DFT results

| crystal | symmetry | case | method | remark | calculated band gap E$_{g}$ [eV] | lab value |
|---|---|---|---|---|---|---|
| ferroelectric LN | R3c, no. 161 | (0001) biaxial strain, ε$_{∥}$ = +3%, ε$_{⊥}$ = 0 | HSE06@PBE | - | 5.32 | unstrained LiNbO3 (R3c): optical gap 3.8 eV (single crystal, approximate, absorption edge at 330 nm) |
| ordered Sn$_{0.125}$Si$_{0.375}$Ge$_{0.5}$ | Pmm2, no. 25 | +2% isotropic strain within the (001) plane | PBE0@PBE | doubtful: the step to a band edge, which was taken from another method's bands, may not hold here | 1.17 | - |
| sodium hydrogen difluoride | R$\bar{3}$m, no. 166 | - | r²SCAN | - | 7.82 | - |
| NbMoS$_{4}$ | Pmma, no. 51 | under 2 GPa | HSE | - | 0.00 | - |